Computed values

Compound, Symmetry, Method, Result
Sc₂GeBr₂, No. 166, r²SCAN+rVV10, magnetic moment 0.00 μB/atom
PbSn₂O₆, No. 136, r²SCAN+rVV10, theoretical band gap 0.71 eV